Relaxed structures from a DFT study of interstitial Cl near the interface of amorphous Al2O3 on amorphous InGaZnO4

They can include metastable forms and reference structures, such as a clean host or a free molecule. Learned potentials proposed many of the starting structures, and made any amorphous part.

A periodic cell (Al104ClGa40In40O316Zn40, charge +1), relaxed in HSE06:
541
Lattice="11 11 0 -11 11 0 0 0 25.6374" pbc="T T T"
O -3.424 9.468 0.221
O 7.572 9.465 0.203
O 0.268 9.912 0.229
O 0.253 20.905 0.218
Ga -2.69 3.758 0.289
Ga -2.692 14.762 0.297
In 2.589 3.953 0.487
In 2.585 14.957 0.476
O -5.307 7.202 0.64
O 5.7 7.197 0.645
Zn 6.92 11.23 0.648
Zn -4.081 11.232 0.667
Zn -7.472 11.558 0.662
Zn 3.546 11.553 0.666
In -1.591 9.082 1.037
In -1.6 20.075 1.026
Ga -5.316 5.315 1.052
O -2.015 5.335 1.063
In -0.042 6.133 1.14
In -7.429 7.526 1.061
In 3.578 7.519 1.061
O 1.393 7.713 1.121
Ga -5.314 16.311 1.061
O -2.02 16.335 1.077
In -0.049 17.14 1.137
O 1.385 18.718 1.108
O -5.169 14.227 1.172
O 5.832 14.23 1.157
O 3.836 5.398 1.287
O 3.833 16.403 1.28
O -1.903 2.693 1.596
Zn 0.008 2.889 1.606
O -7.675 9.839 1.602
O 3.344 9.817 1.582
O -7.947 13.213 1.65
O 3.049 13.218 1.628
O -1.916 13.689 1.604
Zn -0.006 13.893 1.608
O 0.392 0.954 1.709
O 0.39 11.963 1.718
Zn -9.553 9.652 1.812
Zn 1.466 9.653 1.815
O 0.927 4.482 2.185
O 0.916 15.484 2.176
O -5.178 11.3 2.345
O 5.819 11.299 2.322
O 8.797 10.58 2.446
O -1.345 7.543 2.509
O -2.206 10.577 2.467
O -1.35 18.547 2.506
Ga -5.196 13.123 2.572
Ga 5.815 13.123 2.556
O -4.627 5.58 2.843
Zn -2.565 5.822 2.904
O -4.628 16.565 2.853
Zn -2.56 16.812 2.927
O -6.729 7.722 3.067
O 4.271 7.7 3.071
Ga -0.64 11.298 3.068
Ga 10.358 11.3 3.06
Ga -8.16 13.027 3.449
Ga 2.835 13.032 3.425
Zn -2.141 2.885 3.496
O 0.405 9.731 3.476
In -6.76 9.898 3.485
In 4.263 9.883 3.466
Zn -2.145 13.867 3.505
O 0.404 20.742 3.488
O 1.056 6.715 3.724
O 1.056 17.732 3.704
O -3.844 13.087 3.829
O 7.173 13.081 3.796
Ga -0.258 7.986 3.936
O -6.403 13.679 3.892
O 4.593 13.681 3.858
Zn 4.981 15.689 3.948
Ga -0.261 18.994 3.933
Ga 1.36 4.877 3.971
Zn -6.01 15.682 3.974
Ga 1.344 15.888 3.954
In -3.645 10.922 4.111
In 7.353 10.92 4.079
O 2.901 11.359 4.12
O -1.697 4.578 4.244
O -8.105 11.374 4.196
O -1.681 15.556 4.249
Zn 2.867 7.131 4.27
In -5.006 7.347 4.26
In 5.995 7.322 4.265
Zn 2.872 18.129 4.267
O 1.636 3.022 4.365
O -4.999 9.402 4.418
O 6.025 9.374 4.382
O 1.641 14.022 4.368
O -0.878 1.472 4.46
O -0.882 12.47 4.462
O 3.218 5.196 4.595
O 3.204 16.195 4.55
O -3.122 6.937 4.97
Zn 1.604 10.189 5.015
O -3.121 17.893 4.97
O -8.055 8.843 5.132
O 2.967 8.84 5.134
Zn -9.427 10.182 5.064
O 8.721 10.084 5.447
O -2.265 10.102 5.473
Ga -5.277 13.437 5.5
Ga 5.664 13.419 5.484
O -4.825 15.241 5.536
O 6.14 15.222 5.516
Zn 0.159 2.977 5.68
O -0.378 8.152 5.731
Zn 0.115 13.998 5.668
O -0.398 19.15 5.727
O 0.876 4.931 5.915
In -2.784 5.048 5.907
O -4.455 11.886 5.931
O 6.491 11.86 5.864
O 0.855 15.944 5.878
In -2.74 16.003 5.938
O -5.964 6.864 6.103
O 5.069 6.858 6.136
In 2.811 4.106 6.427
In 9.76 11.554 6.411
In 2.775 15.057 6.356
In -2.366 8.264 6.526
In -1.243 11.575 6.451
In -2.395 19.237 6.493
O 4.097 13.335 6.564
O -6.832 13.413 6.622
Zn 0.259 6.571 6.699
O 0.82 10.772 6.707
Zn 0.285 17.59 6.695
O -10.23 10.737 6.762
In -7.136 8.33 6.925
In 3.861 8.3 6.942
O -1.224 2.616 7.039
O -1.293 13.63 7.003
Zn -8.209 11.973 7.096
Zn 2.705 11.952 7.101
O 1.538 2.561 7.203
O 1.475 13.568 7.189
Zn -5.396 5.411 7.345
O -1.634 6.351 7.324
O -6.852 10.427 7.302
O 4.139 10.396 7.289
O -1.607 17.343 7.316
Zn -5.311 16.436 7.383
O 1.716 7.72 7.6
In 6.331 10.845 7.618
O 1.708 18.736 7.631
O -3.57 4.468 7.741
In -4.624 10.846 7.669
O -3.946 8.842 7.779
O 7.079 8.859 7.798
O -3.543 15.465 7.791
Ga 0.805 9.338 7.887
O 8.396 11.491 8.029
O 3.972 15.507 7.997
Ga 0.802 20.339 7.997
O 4.021 4.57 8.098
O -2.553 11.445 8.129
In 8.065 13.615 8.446
In -2.883 13.584 8.511
Ga 4.385 13.723 8.532
O -0.869 9.088 8.644
O 6.057 12.902 8.581
Ga -6.565 13.723 8.577
O -4.892 12.917 8.668
In 0.231 3.027 8.782
In 0.283 14.041 8.834
O -0.83 20.111 8.854
Zn -2.463 5.574 8.96
O -6.792 8.343 9.01
O 4.206 8.338 9.043
Zn -2.339 16.535 8.963
O -7.659 12.191 9.114
O 3.318 12.171 9.101
O -5.075 6.116 9.235
Ga -7.106 10.239 9.204
Ga 3.881 10.231 9.177
O 5.946 6.163 9.306
O 1.961 9.78 9.333
O -9 9.8 9.384
O -0.074 1.155 9.649
O -1.541 3.889 9.6
Zn 2.189 7.661 9.574
In -4.689 8.145 9.605
O -0.016 12.12 9.571
O -1.517 14.811 9.624
Zn 2.278 18.578 9.577
In 6.345 8.208 9.654
O -5.287 10.397 9.786
O 5.694 10.41 9.782
In 9.281 10.975 9.835
In -1.613 10.931 9.951
O 1.609 3.891 10.065
Ga -1.031 7.928 10.135
Zn -9.342 11.547 10.126
O 1.697 14.899 10.055
Ga 4.568 5.314 10.176
O -2.692 7.092 10.199
Zn 1.677 11.517 10.166
O -2.641 18.017 10.224
Ga 4.724 16.279 10.334
Ga -0.986 18.871 10.302
O 0.44 6.911 10.383
O -6.509 14.448 10.376
O 4.537 14.421 10.356
O 0.535 17.899 10.413
Zn 6.119 12.295 10.512
O 8.052 12.663 10.473
Zn -4.816 12.259 10.557
O -2.869 12.51 10.578
O 3.115 6.419 10.711
O 3.273 17.434 10.763
Ga 2.874 3.026 11.197
Ga 2.898 14.024 11.217
O -1.252 9.39 11.298
O 8.67 9.741 11.333
In -1.87 2.972 11.605
In 1.198 5.333 11.586
O -8.763 12.402 11.719
O 2.202 12.417 11.742
In -1.753 13.825 11.746
In 1.226 16.334 11.651
Zn -3.724 16.963 11.656
O -1.001 20.213 11.65
O 3.328 9.348 11.839
O -7.511 9.354 11.831
O 5.314 5.876 11.921
Ga 4.158 7.496 11.922
O -5.014 8.462 11.933
O -5.495 5.899 11.99
Zn -3.452 6.319 11.96
Ga -6.675 7.497 11.952
O 5.816 8.463 11.958
O -5.699 12.21 12.234
O 5.262 12.22 12.211
Zn 4.946 10.346 12.345
O -0.057 14.755 12.297
O -0.038 3.281 12.372
O -2.775 4.609 12.446
Zn -5.886 10.315 12.357
O -2.948 15.41 12.377
O 2.892 15.276 12.531
O 2.767 4.241 12.553
O -0.847 12.106 12.815
O 10.23 11.678 12.934
Ga 0.917 1.458 12.97
Ga -1.194 8.934 13.086
Ga 0.977 12.268 13.102
O -2.67 7.747 13.221
Cl -2.61 18.466 13.305
Zn 4.333 4.879 13.416
O 0.542 8.225 13.386
Ga -8.502 9.076 13.359
Ga 2.269 9.091 13.352
Zn 4.41 15.914 13.449
Ga -0.334 20.87 13.402
O 0.386 5.531 13.525
O 3.266 7.318 13.491
O 3.466 18.361 13.541
O 0.766 19.334 13.513
Ga -5.056 13.024 13.711
Ga 5.973 13.01 13.674
O 7.84 13.157 13.685
O 0.638 16.662 13.693
Ga -4.269 8.427 13.788
Ga 6.478 8.425 13.767
O -9.525 10.717 13.862
O 1.521 10.727 13.947
O -3.212 13.167 13.864
O -5.151 14.826 14.006
O 5.934 14.817 13.99
Al 0.049 3.911 14.132
Al -3.215 4.044 14.062
O -4.712 10.172 14.075
O 6.149 10.179 14.082
Al -3.252 15.031 14.083
Al 0.088 15.04 14.088
O 1.047 13.569 14.34
O 1.026 2.468 14.428
Al 0.6 6.889 14.569
O -1.492 9.921 14.581
Al 0.686 18.03 14.718
In -1.678 12.048 14.812
O -1.574 3.697 14.898
O 9.578 9.965 14.869
In 9.252 12.086 14.902
O -1.539 14.868 14.851
O -3.488 5.553 15.062
O 3.083 9.181 15.114
O -7.763 9.28 15.113
O -3.558 16.483 15.145
Al 3.611 7.456 15.326
O -5.192 7.598 15.256
O 5.692 7.567 15.251
O 4.112 5.655 15.358
Al -7.258 7.511 15.362
O -5.683 12.421 15.385
O 5.308 12.458 15.353
O 4.191 16.685 15.373
O 1.938 6.687 15.643
O -0.794 7.198 15.577
Al -9.004 10.425 15.629
Al 1.953 10.413 15.695
Al -4.788 10.917 15.677
Al 6.119 10.916 15.688
O -0.724 18.209 15.742
O 2.063 17.796 15.754
O 3.077 3.37 15.883
Al -5.118 5.674 15.853
O 3.099 14.411 15.858
Al -5.201 16.643 15.878
Al -1.138 8.942 16.018
Al -2.319 17.453 16.048
O 0.658 4.25 16.061
Al 2.454 5.015 16.101
Al -2.342 6.474 16.093
Al 1.428 13.534 16.093
O 0.699 15.28 16.123
Al 2.492 16.06 16.101
Al 1.432 2.493 16.151
O -3.155 11.296 16.24
O 7.737 11.352 16.236
O -8.733 11.96 16.339
O 2.248 11.995 16.313
Al -1.111 19.92 16.294
O -2.76 8.235 16.398
O 0.459 9.646 16.402
O -0.461 12.882 16.437
Al -6.398 13.72 16.441
Al 4.614 13.756 16.425
O -2.808 19.172 16.401
O 0.621 20.567 16.374
O -0.447 1.856 16.55
Al -1.163 3.555 16.719
Al -1.174 14.571 16.672
O -5.414 9.738 16.811
O 5.516 9.708 16.808
O -5.27 15.057 16.815
O 5.787 15.08 16.787
Al 6.518 8.176 16.95
Al -4.434 8.214 16.956
O -2.041 5.125 17.224
O -2.916 13.801 17.246
O -2.067 16.136 17.234
O 3.898 7.631 17.289
O -6.994 7.667 17.316
O 8.102 13.793 17.294
O -4.294 6.377 17.38
O -4.415 17.356 17.413
Al -3.718 15.315 17.625
Al -3.692 4.307 17.652
O 2.719 10.146 17.681
O -8.19 10.163 17.766
Al -3.088 12.146 17.788
Al 7.871 12.139 17.808
O 2.49 5.202 17.864
Al -6.736 9.305 17.881
Al 4.169 9.269 17.851
O 4.306 12.915 17.93
O 2.545 16.22 17.873
O -6.689 12.896 17.955
O 1.56 2.564 18.081
Al 0.972 9.57 18.117
Al 2.635 12.043 18.147
O 1.548 13.574 18.067
Al 1.092 20.57 18.079
Al -8.334 12.03 18.177
Al 2.764 17.88 18.345
Al 2.719 6.85 18.374
O -0.836 20.072 18.405
O -0.651 3.508 18.532
O -0.669 14.502 18.499
Al -0.112 1.762 18.621
O 1.374 7.934 18.589
O -0.788 9.089 18.633
Al 1.158 15.306 18.617
O 1.39 18.938 18.598
Al 1.158 4.286 18.687
O -4.244 8.483 18.737
O 6.725 8.473 18.727
O -4.494 11.525 18.674
O 6.469 11.511 18.666
O 9.321 11.778 18.741
Al -0.098 12.79 18.665
O -10.126 11.176 18.82
O 0.884 11.206 18.842
O -1.658 11.811 18.762
O 0.118 16.738 18.878
O 0.136 5.738 18.953
Al -1.527 5.042 19.243
Al -3.778 6.773 19.173
Al -1.544 16.04 19.203
Al -3.801 17.759 19.159
O -2.044 6.82 19.348
Al -0.299 7.435 19.318
O -3.535 15.732 19.342
O -2.057 17.834 19.333
Al -0.301 18.415 19.251
O -3.522 4.733 19.356
Al -5.867 12.495 19.498
Al 5.108 12.492 19.482
O 4.537 9.325 19.633
Al 9.486 10.257 19.607
O -6.415 9.338 19.663
Al -1.511 10.311 19.681
Al 6.372 9.945 19.796
Al -4.599 9.96 19.823
O -7.655 11.881 19.924
O 3.344 11.866 19.885
O 3.473 6.71 19.963
O 3.487 17.741 19.954
O 1.879 15.249 20.335
O 0.455 1.893 20.436
O 1.902 4.218 20.365
O -5.035 6.379 20.366
O 5.96 6.377 20.382
O 8.005 10.136 20.482
O -2.995 10.178 20.534
O 0.461 12.916 20.456
O -5.007 13.792 20.473
O 5.981 13.793 20.454
Al 4.85 7.751 20.747
Al -10.021 11.18 20.701
Al 0.978 11.201 20.734
Al -6.131 7.757 20.762
O -8.926 9.745 20.841
Al -4.839 15.611 20.801
Al 6.155 15.614 20.798
O 2.057 9.751 20.857
O -5.418 11.343 20.904
O 5.569 11.339 20.89
O -1.228 15.703 20.934
O -1.231 4.697 20.967
O 0.101 7.471 21.043
Al 3.75 10.449 20.951
Al -7.237 10.451 20.963
Al 2.955 16.474 21.049
O 0.102 18.476 20.98
O -0.54 21.316 21.034
Al 2.96 5.457 21.086
O -0.556 10.391 21.11
Al 1.3 2.972 21.48
O -4.773 8.77 21.477
O 6.195 8.786 21.454
Al 1.308 14.01 21.471
O 4.379 15.571 21.638
O 4.384 4.555 21.661
Al 0.063 5.768 21.828
Al 1.659 8.168 21.787
Al -4.39 12.655 21.828
Al 6.595 12.655 21.812
Al 0.056 16.781 21.79
Al 1.663 19.164 21.756
O 3.614 8.246 22.004
O -7.376 8.254 22.005
Al 7.594 9.614 22.118
O 1.824 17.288 22.133
O 1.832 6.275 22.163
Al -3.395 9.618 22.158
O 8.256 13.339 22.243
O -3.817 4.848 22.313
O -2.731 13.342 22.254
O -3.808 15.843 22.313
Al -2.137 4.186 22.401
Al -2.12 15.197 22.387
O -10.014 11.449 22.513
O 1.004 11.472 22.544
O -8.314 13.433 22.511
O 2.694 13.458 22.498
O 0.454 3.968 22.634
O 0.443 14.985 22.628
O -7.137 10.923 22.765
O 3.863 10.931 22.755
Al -0.398 21.22 22.839
Al -0.385 10.245 22.886
Al -6.857 14.337 22.92
Al 4.147 14.362 22.91
O -1.928 9.076 23.006
O 9.06 9.069 22.968
O -3.995 11.106 23.024
O 7.002 11.102 22.998
O -1.204 5.926 23.109
O -5.394 13.366 23.138
O 5.606 13.383 23.123
O -1.21 16.937 23.073
O 0.773 8.862 23.283
Al -8.548 11.829 23.296
Al 2.473 11.857 23.307
O 0.762 19.845 23.257
O -5.961 6.465 23.6
O 5.041 6.462 23.606
Al -6.847 7.931 23.633
Al 4.149 7.922 23.63
Al -4.418 5.768 23.709
Al 5.354 10.839 23.718
Al -5.646 10.851 23.733
Al -4.418 16.757 23.708
Al -1.717 18.457 23.744
Al -1.709 7.457 23.763
Al -2.3 12.724 23.872
Al 8.69 12.708 23.856
O -1.688 3.532 24.191
O -3.411 7.168 24.188
O -5.632 9.143 24.244
O 5.365 9.136 24.235
O -1.005 11.536 24.187
O 9.986 11.519 24.155
O -1.683 14.546 24.2
O -3.412 18.161 24.181
Al 0.1 3.922 24.32
Al 0.104 14.932 24.317
O -6.936 14.467 24.684
O 4.066 14.479 24.673
O 2.835 8.052 24.764
O 2.833 19.065 24.761
Al 1.047 8.398 25.012
O -8.873 11.518 24.953
O 2.144 11.534 24.963
Al -5.284 13.64 25.028
Al 5.714 13.641 25.014
Al 1.04 19.396 24.996
O -4.3 4.623 25.1
O -4.306 15.617 25.106
O 1.003 5.116 25.219
O -0.723 7.662 25.227
Al -4.442 8.223 25.184
Al 6.554 8.215 25.175
O -5.806 11.81 25.235
O 5.196 11.809 25.213
O -3.497 12.963 25.181
O 7.501 12.957 25.172
O 1.002 16.133 25.211
O -0.732 18.659 25.209
O 0.568 2.557 25.32
O 0.581 13.573 25.325
Al 0.42 0.734 25.476
Al 0.436 11.747 25.488
